DFT results

Task: estimate the r²SCAN result for a PtPd2Au(10-10) slab (#166) (8.0-Å-thick slab).
Answer: mean NN distance 2.717 Å, film thickness t from the outermost nuclear positions 7.347 Å and smallest interatomic separation 2.626 Å

Task: estimate the WC result for a Mg2CdZnSe4(100) slab (#121) (8.9-Å-thick slab).
Answer: calculated lowest direct bandgap 0.560 eV

Q: What does evGW0@r²SCAN give for Rb3Li3ZnCd2S6 (#22)?
A: The calculated E_gap is 3.94 eV.

Q: What does HISS give for a neutral Cd-on-Mg antisite in Mg2Cd3S5 (Imm2) (30-atom cell)?
A: The calculated largest spacing between adjacent energy levels near the Fermi level is 3.140 eV and the calculated energy gap between occupied and unoccupied states is 3.140 eV.

Task: estimate the r²SCAN result for A15 W.
Answer: D_calc 18.85 g/cm^3, mean NN distance 2.605 Å, unit-cell edge length a 5.060 Å and average bond length from W to its 12 closest atoms 2.893 Å
As measured, W (Pm-3n) has a density of 18.97 g/cm³ (β, cubic) and a = 5.046 Å (β, cubic).

Q: What does GGA-PBEsol give for a (110) film of VRu (around 8 Å in thickness)?
A: The work function Φ is 4.75 eV.

Q: What does HSE give for La3Pt4Ge2Si2 (#71)?
A: The calculated E_gap is 0.00 eV.

Q: What does GAM give for a Hf2ZrC2N(11-20) slab (#164) (9.8-Å-thick slab)?
A: The work function Φ is 3.37 eV.

Task: estimate the PET-OMat-S (machine-learned potential) result for EuCd2Sb2 (#164).
Answer: formation enthalpy -0.50 eV atom⁻¹

Task: estimate the GGA-PBEsol result for the (10-11) surface of Pd2AuBi4 (R-3m) (11.8 Å film) (remark: doubtful).
Answer: electronic density of states near the Fermi level (within about 0.2 eV) 0.338 states/eV per atom

Task: estimate the MACE-MPA-0 (machine-learned potential) result for Co5Ga (#12).
Answer: formation enthalpy -0.05 eV atom⁻¹

Q: What does r²SCAN give for the neutral point defect Au_Ti in Ti2MoAu (#225) (pure-element reservoirs, 32-atom supercell)?
A: The formation energy is 1.09 eV.

Task: estimate the GGA-PBEsol result for a neutral Fe vacancy in Ba3SrFe2O9 (P-3m1) (45-atom cell, from the pure elements) (remark: not the ground state).
Answer: formation energy 8.88 eV

Task: estimate the r²SCAN result for the (001) surface of V2Pd3 (Cmcm) (6.5 Å film).
Answer: work function Φ 4.48 eV

Q: What does r²SCAN+D3(BJ) give for WVS2Se2 (#6)?
A: The unit-cell edge length a is 5.602 Å, the unit-cell parameter b is 3.238 Å and the lattice parameter c is 12.61 Å.

Q: What does OFR2 give for a Cd3ZnS3Te(11-20) slab (#156) (10.3-Å-thick slab)?
A: The electron affinity is 3.97 eV.

Q: What does HSE give for a (010) film of Al2Cu (thickness ≈ 8 Å, indexed as {110} in the underlying cubic cell, Ni substituted for the outermost Cu)?
A: The calculated E_gap is 0.00 eV.

Q: What does HSE give for MoMnGaC (#164)?
A: The electronic density of states near the Fermi level (within about 0.2 eV) is 0.312 states/eV per atom, the spin polarization near EF is 18.40 % and the max. atomic spin moment ms is 3.055 μ_B.

Task: estimate the r²SCAN result for the neutral point defect C_i in TaW2MoSi8 (#12) (supercell size: 36 atoms).
Answer: electronic density of states near the Fermi level (within about 0.4 eV) 0.203 states/eV per atom

Q: What does HSE give for the (11-20) surface of PtNi2Si4 (R-3m) (3.7 Å film)?
A: The calculated E_gap is 0.00 eV.

Q: What does r²SCAN+D3(BJ) give for YZr4N4 (#87)?
A: The electronic density of states near the Fermi level (within about 0.4 eV) is 0.332 states/eV per atom.

Q: What does GGA-PBEsol give for a Hf2Rh2In(100) slab (#127) (11.3-Å-thick slab)?
A: The work function Φ is 3.79 eV.

Task: estimate the LDA result for Y5MoWS12 (#5) (remark: doubtful: a missing or small moment may come from starting with too little spin, or none).
Answer: net spin moment 0.02 μB per atom

Q: What does GGA-PBEsol give for a neutral I vacancy in Eu2PI (R-3m) (28-atom cell, from the pure elements)?
A: The formation energy is 3.67 eV.